A two-dimensional crystal of SnSrF$_{2}$I$_{2}$ (cell parameters taken from CaSnF$_{2}$I$_{2}$) was studied in DFT-HSE06, where its calculated bandgap energy equals 3.1 eV.
ReO3-type WO$_{3}$ ((001) plane strained biaxially by +3%) was studied in LAK, where its strain energy equals 47.38 meV atom⁻¹ and its ⟨σ$_{∥}$⟩ (tension positive) equals 17.21 GPa.
Within DFT (LDA), a sheet of ZrS2 (+1.5% uniaxial strain along a shortest lattice vector) is found to have a strain energy of 1.717 meV atom⁻¹ and a uniaxial stress (tension positive) of 1.136 N/m.
Within HSE06@PBE, Si$_{5}$C$_{4}$Ge in I$\bar{4}$ ((001) plane strained biaxially by +1%) is found to have a calculated bandgap energy of 1.6 eV.
Within SevenNet-l3i5+D3(BJ) (machine-learned potential), indium gallium oxide (InGaO$_{3}$) in R$\bar{3}$ ((0001) plane strained biaxially by -1%) is found to have a strain energy of 2.573 meV atom⁻¹ and a ⟨σ$_{∥}$⟩ (tension positive) of -3.650 GPa.
magnesium tin oxide (MgSnO$_{2}$) in Imma (uniaxial [010] strain of +1%) was studied in HSE06@PBE, where its calculated smallest valence-to-conduction band gap at the same k-point equals 2.562 eV.
cobalt nickel silicide (Co$_{2}$NiSi$_{6}$) in P$\bar{3}$m1 ([1$\bar{1}$00], [11$\bar{2}$0] shear strain component = +5.4%) was studied in optB88-vdW, where its calculated bandgap energy equals 0.0 eV.
Within Stillinger-Weber (force field), Zn$_{4}$S$_{3}$Se in P3m1 is found to have an elastic stiffness constant C$_{44}$ of 26.73 GPa.
Within DFT-r2SCAN, CoIr2PdSi4 in Pm (at 12 GPa) is found to have an atomic volume of 13 Å3/atom.
Zr$_{2}$SSe$_{3}$ in C2 (cell parameters taken from Sn$_{2}$SSe$_{3}$) was studied in LAK, where its electron effective mass m* equals 1.12 m_e.
anduoite (RuAs$_{2}$) (biaxially strained by +3% in the (001) plane, cell otherwise fixed) was studied in DFT-PBE (remark: without LO-TO splitting), where its highest phonon wavenumber at q = 0 (without LO–TO splitting) equals 263 1/cm.
Within DFT-PBE, CuAu-type GaInAs$_{2}$ ((001) plane strained biaxially by +1.5%) is found to have a strain energy of 2.846 meV atom⁻¹ and a ⟨σ$_{∥}$⟩ (tension positive) of 1.169 GPa.
Within SevenNet-0 (machine-learned potential), silver mercury oxide (AgHgO) in P4/mmm is found to have a lowest zone-center optical phonon frequency (negative if imaginary) of -90.48 1/cm.
Within DFT-r2SCAN, Lu$_{2}$Ge$_{2}$O$_{5}$ in P$\bar{3}$m1 is found to have a calculated smallest valence-to-conduction band gap at the same k-point of 1.101 eV.
Within PBE+SOC, lead titanium oxide (PbTiO$_{3}$) in P4mm is found to have a direction-averaged hole mass m$_{h}$ (harmonic mean) of 0.441 m_e.
Within PBE+D3(BJ), Re$_{2}$W$_{2}$S$_{3}$Se$_{5}$ in P3m1 is found to have a density ρ of 9.174 g/cm³, an avg. NN distance r$_{NN}$ of 2.477 Å, a lattice parameter a of 3.200 Å, a cell length c of 25.13 Å and an average Re-site bond length (6 nearest neighbors) of 2.501 Å.